| compound | space group | system | theory | remark | phonon thermal conductivity at room temperature with the defect's mass mismatch but unchanged force constants [W/m-K] | phonon thermal conductivity at room temperature with defect-induced force-constant changes but no mass difference [W/m-K] |
|---|---|---|---|---|---|---|
| 3C-silicon carbide | F4̄3m | point defect Sn_{Si}, charge q = 0, n_def = 1×10²⁰ cm⁻³ | HSE06 (partly with r2SCAN force constants) + T-matrix and Boltzmann transport | the same calculation in r2SCAN missed its lab check; may not be converged in the phonon mesh; from a small supercell, whose images affect the defect strongly | 215 | 419 |